First-principles data

| Formula | Space group | Case | Theory | Result | observed |
|---|---|---|---|---|---|
| YAlN2 | R3m | - | DFT (PBE) | lattice constant a 3.411 Å; lattice constant c 17.17 Å; density 4.142 g/cm³; mean distance to the nearest neighbour 2.002 Å | - |
| Sn2S2SeTe | P3m1 | biaxial ε_∥ = -2%, (0001) plane | PBE+D3(BJ) | lattice constant a 3.715 Å; lattice constant c 12.36 Å; density 5.712 g/cm³; mean distance to the nearest neighbour 2.686 Å; shortest distance from S to its first shell of neighbours 2.598 Å; longest distance from S to its first shell of neighbours 2.606 Å | - |
| CoPt2NiSi4 | Pm | +3% biaxial strain in the (001) plane | DFT (PBE) | lattice constant a 5.481 Å; lattice constant b 3.583 Å; lattice constant c 5.743 Å; density 9.132 g/cm³; mean distance to the nearest neighbour 2.349 Å; shortest distance from Pt to its first shell of neighbours 2.448 Å | - |
| WPdSi | Pnma | - | DFT (PBE) | lattice constant a 6.517 Å; lattice constant b 3.641 Å; lattice constant c 7.463 Å; density 11.94 g/cm³; mean distance to the nearest neighbour 2.447 Å | - |
| TaHf4C2N3 | R-3m | biaxial ε_∥ = +1.6%, (0001) plane | DFT (PBEsol) | lattice constant a 3.239 Å; lattice constant c 38.46 Å; density 13.70 g/cm³; mean distance to the nearest neighbour 2.256 Å; shortest distance from N to its first shell of neighbours 2.253 Å; longest distance from N to its first shell of neighbours 2.310 Å | - |
| CuAlSiSe4 | I-4 | biaxial ε_∥ = +3%, (001) plane | DFT (PBE) | lattice constant a 5.686 Å; lattice constant c 10.40 Å; density 4.292 g/cm³; mean distance to the nearest neighbour 2.370 Å; shortest distance from Se to its first shell of neighbours 2.332 Å; longest distance from Se to its first shell of neighbours 2.496 Å | unstrained CuAlSiSe4 (tetragonal): density = 4.23 g/cm³ |
| Cu2InGaO4 | P-3m1 | +1.5% uniaxial strain parallel to [0001] | DFT (PBEsol) | lattice constant a 3.120 Å; lattice constant c 11.72 Å; density 6.316 g/cm³; mean distance to the nearest neighbour 1.914 Å; shortest distance from O to its first shell of neighbours 1.850 Å; longest distance from O to its first shell of neighbours 2.049 Å | - |
| MoVSn2Se8 | Pm | biaxial ε_∥ = +0.8%, (001) plane | rev-vdW-DF2 | lattice constant a 8.899 Å; lattice constant b 3.572 Å; lattice constant c 8.850 Å; density 6.001 g/cm³; mean distance to the nearest neighbour 2.595 Å; shortest distance from V to its first shell of neighbours 2.449 Å | - |
| Fe2Pt2PdNi | Cm | +2.4% uniaxial strain parallel to [100] | DFT-LDA | lattice constant a 8.357 Å; lattice constant b 3.718 Å; lattice constant c 5.221 Å; density 14.29 g/cm³; mean distance to the nearest neighbour 2.591 Å; shortest distance from Pt to its first shell of neighbours 2.586 Å | - |
| ScGaN2 | P4/mmm | pressurized to 6 GPa | DFT (PBE) | lattice constant a 3.091 Å; lattice constant c 4.402 Å; density 5.635 g/cm³; mean distance to the nearest neighbour 2.186 Å | - |
| GdTi4Cu8 | I4/mmm | - | PBE+U | lattice constant a 8.787 Å; lattice constant c 5.049 Å | - |
| In2Te5 | I4/m | - | DFT (PBEsol) | lattice constant a 7.985 Å; lattice constant c 7.292 Å; density 6.197 g/cm³; mean distance to the nearest neighbour 2.856 Å; shortest distance from In to its first shell of neighbours 2.829 Å; longest distance from In to its first shell of neighbours 2.829 Å | - |